- niobium cobalt tin antimonide (Nb8Co4SnSb3) (No. 8): PET-OMat-S (machine-learned potential) (remark: without LO-TO splitting) top optical phonon 252 cm⁻¹
- lithium gallium selenide (LiGaSe2) (No. 115): DFT (r2SCAN) (remark: doubtful) hole mass (harmonic mean over directions) 0.523 m_e
- intermetallic Ni2Ir4GaAl (No. 123): MACE-MPA-0 (machine-learned potential) shear modulus (Hill average) 65.16 GPa, Young's modulus (Hill average) 180.5 GPa, elastic constant C11 391.4 GPa, elastic constant C12 146.2 GPa, elastic constant C13 243.8 GPa, elastic constant C33 297.8 GPa
- AuCl3 (P21/c), +1.5% biaxial strain in the (001) plane: rMS-RPBEl median energy of the optical transitions 4.800 eV
- intermetallic InBi (No. 129), +2.4% (110) biaxial strain, out-of-plane dimension fixed: hybrid DFT (HSE06) calculated band gap 0.0 eV
- demicheleite-(Br) (BiSBr) (No. 62), +3.6% (010) biaxial strain, out-of-plane dimension fixed: GLLB-SC mean electron mass 0.49 electron masses
- lutetium zinc cadmium silicide (Lu6Zn4CdSi) (No. 65): DFT (PBEsol) bulk modulus 76 GPa
- lithium zirconium rhodium silicide (LiZrRhSi) (No. 216): r2SCAN-L volume 15 Å³ per atom
- intermetallic Pt7Ni5 (No. 25), under biaxial strain of +2% in the (010) plane: DFT (r2SCAN) density of states within about 0.4 eV of the Fermi level 0.801 states/eV per atom, spin polarisation near the Fermi level -38.99 %, largest spin moment on one atom 1.094 μB, energy relative to the unstrained cell 12.99 meV/atom, mean in-plane stress, positive in tension 7.508 GPa
- Mg2HgSSe2 (No. 36): hybrid DFT (HSE06) calculated band gap 2.5 eV
- zirconium selenide (ZrSe) (No. 189): DFT (PBEsol) volume 22 Å³ per atom
- TaNb2VO10 (Cm), at 2 GPa: DFT (r2SCAN) longest distance from Nb to its first shell of neighbours 2.199 Å, change in volume -1.942 %